Computed values

crystal; case; method; remark; n_defect for a 10% reduction in κ_L at 300 K [cm⁻³]; n_defect for a 50% reduction in κ_L at 300 K [cm⁻³]
zinc-blende GaAs; V_As, q = +3, no scattering by free electrons or holes; HSE06 (partly with r2SCAN force constants) + T-matrix and Boltzmann transport; "the same calculation in r2SCAN missed its lab check on dopants that give free carriers; the defect's scattering is probably a little low; a lower structure may have been missed; this charge state may not be the stable one"; 3.4e+18; 4.6e+19